Within PBE, scandium orthotantalate(010) (C2/c) (16.2 Å film) is found to have a calculated band gap of 3.61 eV.
An isolated sheet of Al4Ga2Te3Se3 was studied in HSEsol, where its calculated band gap equals 2.37 eV.
Within PBEsol, the (100) surface of NbW2Mo3 (C2/m) (14.2 Å film) is found to have a calculated band gap of 0.00 eV.
Experimentally, bulk La (phase not stated) has a band gap of 0 eV (a metal, no gap). The (10-10) surface of hcp La (P63/mmc) (15.9 Å film) was studied in r2SCAN, where its calculated band gap equals 0.00 eV.